Computed values

zircon-type ZrSiO₄, zirconium-site scandium (ScZr) | r²SCAN with HSE06 band edges (remark: this method missed its lab check) | max. stable charge state q 1 e | lower limit of the stable charge states -1 e
Rh(CH₃C(CH₂)CH₃)(PF₃)₂ adsorbed on RhAl(110) terminated by both Al and Rh atoms | rev-vdW-DF2 (remark: a bond is so stretched that an adsorbate may be little more than its pieces; some starts fell apart, so it may be short-lived) | d(Rh_ads–Al_surf), shortest 2.44 Å | minimum Rh-Rh bond length between adsorbate and surface 2.97 Å | longest C-C bond length in the adsorbate 1.50 Å | Rh-P bond length of the adsorbed species 2.19 Å | largest F-P bond length inside the adsorbate 1.60 Å
P–Cs pair (neutral atoms, isolated), state: lowest found, energy reference: free atoms | scalar-relativistic Hartree-Fock (remark: not checked against measurements) | energy relative to the separated atoms at R = 0.6 Å 900.7 eV | energy relative to the separated atoms at R = 0.7 Å 548.4 eV | energy relative to the separated atoms at R = 0.8 Å 350.3 eV | energy relative to the separated atoms at R = 0.9 Å 236.8 eV | energy relative to the separated atoms at R = 1 Å 166.6 eV | energy relative to the separated atoms at R = 1.1 Å 117.0 eV
uncovered (110) face of tungsten, Cl atom (bonded to 3 W of the surface; one of 2 alike) of the adsorbed product of the step MoO2Cl* → MoO2* + Cl* (earlier: MoO2Cl2 dissociates at its bond to Cl), coverage 0.88 × 10¹⁴ cm⁻² | PBEsol ΔSCF on r²SCAN+rVV10 geometries (remark: its lab check passed, but had no case like this; the product may have lower forms) | binding energy E_b of the chlorine 2p3/2 level with respect to the Fermi energy after calibration to one experimental line 199.69 eV
beta-Si₃N₄, silicon-site iron (FeSi), charge +1, spin 5/2, about Cs symmetry, nucleus: Si with 4 N at 1.72 to 1.74 Å, 3.1 Å from the atom with the most spin, mean of 2 alike | DD-PBE0 on HSE06 geometries (remark: a state with opposed spins is lower; not HSE06's ground state; the isotropic part lacks core polarization) | isotropic hyperfine interaction with the ²⁹Si nucleus -4.82 MHz | A_dip(²⁹Si) (A∥ = A_iso + 2A_dip) -0.54 MHz
the Σ33 (554)[1-10] symmetric tilt grain boundary in bcc Mo | DFT-r2SCAN | radius of the largest interstitial hole, to the nearest nucleus 2.17 Å
bare CoSi2(111), ending in a Si-Co-Si trilayer, full inhibitor layer of (dimethylamino)trimethylsilane (bound by SiMe3(NMe2) → SiC5H14N* + H*), 1.10 nm² cell, 2.7 molecules per nm² | r²SCAN+rVV10 | average C-Si distance in the surface bonds 1.98 Å | mean Q_Bader of a molecule's largest adsorbed fragment -0.54 e | inhibitor-induced change in the dipole moment of the cell, relative to the uninhibited surface, positive if its positive end points away from the surface 0.87 e Å
gaseous HfCl(OH)⁻, anion of: chloro(hydroxo)hafnium | ωB97M-V//ωB97X-D3(BJ) | spin degeneracy of the electronic ground state 2
bare (100)-oriented silicon surface with asymmetric dimers in a primitive (2×2) pattern, C atom (bonded to 3 H and N; one of 6 alike) of intact adsorbed ZrCp(NMe2)3, coverage 0.85 × 10¹⁴ cm⁻² | PBEsol ΔSCF on r²SCAN+rVV10 geometries (remark: its lab check passed, but had no case like this; partly dissociated, with a bond stretched by over 18%) | carbon 1s ionisation energy referred to the adsorbate-free surface's vacuum level after calibration against a single measured line 291.17 eV
first transition state in the aqueous cleavage of the Si-Si bond of Si(BH3⁻)(SiH3)(OH)-SiH3 (a cluster model of silicon with boron) by HF, 3 further explicit waters, etchant at 1 mol/L, direct path with no adduct; at this point: Si-F forms, Si-Si breaks and 2 H transfers | ωB97M-V/SMD//B3LYP-D4 | Wiberg bond order between the central Si and the leaving Si 0.24 | central Si atomic charge (IAO) 1.12 e | q_IAO(leaving Si) -0.22 e | Wiberg index for the partially formed Si-F bond 0.50
transition state of the gas-phase reaction Ru(C2H5)Cp(CO)2 + Si(OH)(OSiH3)3 → RuCp(OH)(CO)2 + Si(OSiH3)3(CH2CH3), singlet path; second reactant: a molecular model of a lone silanol; surface modeled: silica | ωB97X-D3(BJ) | absolute value of the imaginary frequency 160 cm^-1 | Hirshfeld fragment charge (first reactant) 0.53 e
a-InGaZnO (In:Ga:Zn = 4:2:3), O atom (bonded to 1 In and 2 Ga; 3.19 Å from the defect) at an O vacancy holding one H (charge -1; as H on metal; the missing O was bonded to 2 In and 1 Zn; nearest metals In at 1.7 Å, In at 2.1 Å, Zn at 2.1 Å, In at 3.4 Å and In at 3.5 Å) | HSE06 on r²SCAN geometries (remark: such values missed their lab check; a learned potential made the glass; metals trap two of the electrons, and in HSE06 such forms are almost never as stable as charge +1) | ¹⁷O quadrupolar coupling constant C_Q 5.81 MHz
AlClI₂ on the mixed aluminum/cobalt-terminated CoAl (110) surface | rev-vdW-DF2 (remark: an adsorbate has partly split; some starts fell apart, so it may be short-lived) | d(Al_ads–Co_surf), shortest 2.35 Å | minimum Al-Al bond length between adsorbate and surface 2.81 Å | d(I_ads–Co_surf), shortest 2.55 Å | d(I_ads–Al_surf), shortest 3.07 Å | Al-Cl bond length of the adsorbed species 2.12 Å | Al-I bond length of the adsorbed species 3.15 Å
gas-phase reaction SiH3(Me-amd) → SiH2(Me-amd) + H, Me-amd: N,N'-dimethylacetamidinato | PBE0-D3(BJ) | bond dissociation enthalpy at 298 K 357.2 kJ/mol | entropy of reaction at 298 K and 1 bar 125 J/(mol K)
reaction Rh(Cp)* + H* → Rh* + CpH* on Si-terminated MnP-type RhSi(011) (axes b < a < c) | harmonic transition-state theory on RPBE//rev-vdW-DF2 (remark: the path may rise further; only an estimate, as no saddle converged) | lg(k_f/s⁻¹) at 200 °C, site-normalised, unit coverages -13.9 | lg(k_f/s⁻¹) at 300 °C, site-normalised, unit coverages -9.3 | lg(k_f/s⁻¹) at 400 °C, site-normalised, unit coverages -6.1 | common logarithm of the rate constant of the back reaction in s⁻¹ per site, at 300 °C and unit coverages 3.7
dissociative electron attachment to gas-phase TiOF₂ yielding TiOF⁻ + F | PBE0-D3(BJ)//ωB97X-D3(BJ) (remark: not checked against measurements; a ground state's spin is unsure) | minimum energy thermochemically required for the reaction at 0 K 4.74 eV